Calculated properties

formula, system, method, remark, result
amorphous phase of InGaZnO4, "reaction Zn-O + H2 → Zn-H + H-O of one molecule with one Zn-O bond, at one 1.97 Å bond picked for a low transition state, with the attacked Zn bonded to 4 O, and the leaving O to 2 Zn and 2 In at angles of 84°, 113° and 166° to the bond", transition-state theory on r2SCAN+rVV10, not checked against measurements; a learned potential made the glass; reducing the cations instead may be far more favourable; no tunnelling or back reaction, "lg A at 25 °C (prefactor A in s⁻¹, incl. ZPVE contribution) 12.7; lg A at 400 °C (prefactor A in s⁻¹, incl. ZPVE contribution) 12.4; lg A at 900 °C (prefactor A in s⁻¹, incl. ZPVE contribution) 12.2"
amorphous SiO2 network averaging 1/6 OH group per Si atom (model stoichiometry Si36O75H6), "reaction Si-O + H2S → Si-SH + H-O of one molecule with one Si-O bond, at one 1.61 Å bond picked for a low transition state, with the attacked Si bonded to 4 O, and the leaving O to 2 Si at an angle of 140° to the bond", transition-state theory on r2SCAN+rVV10, "not checked against measurements; the glass is a bond-switching model; the highest of 2 saddles; rough, as the saddle's unstable mode wasn't resolved; no tunnelling or back reaction", "lg A at 25 °C (prefactor A in s⁻¹, incl. ZPVE contribution) 10.0; base-10 logarithm of the unimolecular rate constant in s⁻¹ for reaction of the pre-reactive complex at 400 °C -1.4; log10(r/s⁻¹) for the per-bond rate r at 400 °C and an equilibrium gas pressure of 1 bar -4.2; lg A at 400 °C (prefactor A in s⁻¹, incl. ZPVE contribution) 10.4; base-10 logarithm of the unimolecular rate constant in s⁻¹ for reaction of the pre-reactive complex at 900 °C 3.8; log10(r/s⁻¹) for the per-bond rate r at 900 °C and an equilibrium gas pressure of 1 bar -0.2"
hydrogenated a-SiC containing 42 atom % H (Si40C44H60 supercell), "reaction Si-CH3 + CH3OH → Si-OCH3 + CH4 of one molecule with one Si-CH3 bond, at one 1.89 Å bond picked for a low product, with the attacked Si bonded to 4 C, and the leaving C to 3 H and 1 Si at angles of 104°, 109° and 122° to the bond", transition-state theory on r2SCAN+rVV10, not checked against measurements; the glass is a bond-switching model; no tunnelling or back reaction, "lg A at 25 °C (prefactor A in s⁻¹, incl. ZPVE contribution) 13.7; base-10 logarithm of the unimolecular rate constant in s⁻¹ for reaction of the pre-reactive complex at 400 °C -6.5; log10(r/s⁻¹) for the per-bond rate r at 400 °C and an equilibrium gas pressure of 1 bar -13.5; lg A at 400 °C (prefactor A in s⁻¹, incl. ZPVE contribution) 12.7; base-10 logarithm of the unimolecular rate constant in s⁻¹ for reaction of the pre-reactive complex at 900 °C 1.3; log10(r/s⁻¹) for the per-bond rate r at 900 °C and an equilibrium gas pressure of 1 bar -6.1"
amorphous phase of ZnSnO3, "reaction Sn-O + NH3 → Sn-NH2 + H-O of one molecule with one Sn-O bond, at one 2.04 Å bond picked as typical, with the attacked Sn bonded to 6 O, and the leaving O to 2 Sn and 1 Zn at angles of 127° and 128° to the bond", transition-state theory on r2SCAN+rVV10, "not checked against measurements; a learned potential made the glass; other bonds change too; includes the molecule's move from another atom, where it may react more easily; rough, as the saddle's unstable mode wasn't resolved; a higher saddle may lie on the way; no tunnelling or back reaction", "lg A at 25 °C (prefactor A in s⁻¹, incl. ZPVE contribution) 13.7; lg A at 400 °C (prefactor A in s⁻¹, incl. ZPVE contribution) 13.2; lg A at 900 °C (prefactor A in s⁻¹, incl. ZPVE contribution) 13.0"
amorphous phosphosilicate with a 1:8 phosphorus-to-silicon atom ratio (represented by Si32P4O74), "reaction P=O + HCl → P(Cl)-OH of one molecule with one P=O bond, at one 1.45 Å bond picked as typical, with the attacked P bonded to O at 1.45, O at 1.57, O at 1.58 and O at 1.58 Å, and the double bond's O to 1 P", transition-state theory on r2SCAN+rVV10, not checked against measurements; the glass is a bond-switching model; no tunnelling or back reaction, "lg A at 900 °C (prefactor A in s⁻¹, incl. ZPVE contribution) 11.3"
"SiN:H (Si-rich, amorphous, H content 13 at.%, model Si52N56H16)", "reaction Si-Si + HCl → Si-Cl + H-Si of one molecule with one Si-Si bond, at one 2.41 Å bond picked as typical, with the attacked Si bonded to 1 H, 2 N and 1 Si, and the leaving Si to 3 N and 1 Si at angles of 107°, 110° and 111° to the bond", transition-state theory on r2SCAN+rVV10, not checked against measurements; the glass is a bond-switching model; other bonds change too; no tunnelling or back reaction, "lg A at 25 °C (prefactor A in s⁻¹, incl. ZPVE contribution) 13.6; base-10 logarithm of the unimolecular rate constant in s⁻¹ for reaction of the pre-reactive complex at 400 °C 8.0; log10(r/s⁻¹) for the per-bond rate r at 400 °C and an equilibrium gas pressure of 1 bar -11.9; lg A at 400 °C (prefactor A in s⁻¹, incl. ZPVE contribution) 13.3; base-10 logarithm of the unimolecular rate constant in s⁻¹ for reaction of the pre-reactive complex at 900 °C 10.2; log10(r/s⁻¹) for the per-bond rate r at 900 °C and an equilibrium gas pressure of 1 bar -4.5"
amorphous Zn2SiO4, "reaction Zn-O + CH3OH → Zn-OCH3 + H-O of one molecule with one Zn-O bond, at one 1.97 Å bond picked as typical, with the attacked Zn bonded to 4 O, and the leaving O to 1 Si and 2 Zn at angles of 117° and 130° to the bond", transition-state theory on r2SCAN+rVV10, "not checked against measurements; a learned potential made the glass; other bonds change too; rough, as the saddle's unstable mode wasn't resolved; leaves out any barrier to the bond's final parting; no tunnelling or back reaction", "lg A at 25 °C (prefactor A in s⁻¹, incl. ZPVE contribution) 13.1; lg A at 400 °C (prefactor A in s⁻¹, incl. ZPVE contribution) 12.8; lg A at 900 °C (prefactor A in s⁻¹, incl. ZPVE contribution) 12.7"
amorphous LaAlO3, "reaction Al-O + H2 → Al-H + H-O of one molecule with one Al-O bond, at one 1.81 Å bond picked as typical, with the attacked Al bonded to 5 O, and the leaving O to 2 Al and 1 La at angles of 114° and 125° to the bond", transition-state theory on r2SCAN+rVV10, "not checked against measurements; a learned potential made the glass; other bonds change too; includes the molecule's move from another atom, where it may react more easily; the attacked bond doesn't fully break; no tunnelling or back reaction", "lg A at 25 °C (prefactor A in s⁻¹, incl. ZPVE contribution) 13.9; lg A at 400 °C (prefactor A in s⁻¹, incl. ZPVE contribution) 13.4; lg A at 900 °C (prefactor A in s⁻¹, incl. ZPVE contribution) 13.2"
7 at.% F-doped silica glass (SiOF) modeled as Si36F8O68, "reaction Si-F + H2S → Si-SH + HF of one molecule with one Si-F bond, at one 1.58 Å bond picked for a low transition state and for a low product, with the attacked Si bonded to 1 F and 3 O, and the leaving F to 1 Si", transition-state theory on r2SCAN+rVV10, not checked against measurements; the glass is a bond-switching model; no tunnelling or back reaction, "lg A at 25 °C (prefactor A in s⁻¹, incl. ZPVE contribution) 12.0; base-10 logarithm of the unimolecular rate constant in s⁻¹ for reaction of the pre-reactive complex at 400 °C -2.5; log10(r/s⁻¹) for the per-bond rate r at 400 °C and an equilibrium gas pressure of 1 bar -5.8; lg A at 400 °C (prefactor A in s⁻¹, incl. ZPVE contribution) 11.3; base-10 logarithm of the unimolecular rate constant in s⁻¹ for reaction of the pre-reactive complex at 900 °C 3.2; log10(r/s⁻¹) for the per-bond rate r at 900 °C and an equilibrium gas pressure of 1 bar -0.8"
amorphous phase of Nb2O5, "reaction Nb-O + H2 → Nb-H + H-O of one molecule with one Nb-O bond, at one 1.89 Å bond picked as typical, with the attacked Nb bonded to 7 O, and the leaving O to 2 Nb at an angle of 139° to the bond", transition-state theory on r2SCAN+rVV10, not checked against measurements; a learned potential made the glass; other bonds change too; reducing the cations instead may be far more favourable; the attacked bond doesn't fully break; no tunnelling or back reaction, "lg A at 25 °C (prefactor A in s⁻¹, incl. ZPVE contribution) 11.5; lg A at 400 °C (prefactor A in s⁻¹, incl. ZPVE contribution) 11.5; lg A at 900 °C (prefactor A in s⁻¹, incl. ZPVE contribution) 11.4"
amorphous silicon oxycarbide with 9% C and no H (modelled as Si42C10O64), "reaction Si-C + HCl → Si-Cl + H-C of one molecule with one Si-C bond, at one 1.88 Å bond picked for a low transition state, with the attacked Si bonded to 2 O and 2 C, and the leaving C to 4 Si at angles of 87°, 109° and 139° to the bond", transition-state theory on r2SCAN+rVV10, "not checked against measurements; the glass is a bond-switching model; rough, as the saddle's unstable mode wasn't resolved; no tunnelling or back reaction", "lg A at 25 °C (prefactor A in s⁻¹, incl. ZPVE contribution) 12.0; base-10 logarithm of the unimolecular rate constant in s⁻¹ for reaction of the pre-reactive complex at 400 °C -1.7; log10(r/s⁻¹) for the per-bond rate r at 400 °C and an equilibrium gas pressure of 1 bar -5.3; lg A at 400 °C (prefactor A in s⁻¹, incl. ZPVE contribution) 11.8; base-10 logarithm of the unimolecular rate constant in s⁻¹ for reaction of the pre-reactive complex at 900 °C 3.9; log10(r/s⁻¹) for the per-bond rate r at 900 °C and an equilibrium gas pressure of 1 bar -0.7"
amorphous phase of GeSe, "reaction Ge-Ge + HF → Ge-F + H-Ge of one molecule with one Ge-Ge bond, at one 2.55 Å bond picked as typical, with the attacked Ge bonded to 2 Se and 2 Ge, and the leaving Ge to 3 Se and 1 Ge at angles of 105°, 115° and 132° to the bond", transition-state theory on r2SCAN+rVV10, not checked against measurements; a learned potential made the glass; no tunnelling or back reaction, "lg A at 900 °C (prefactor A in s⁻¹, incl. ZPVE contribution) 13.4"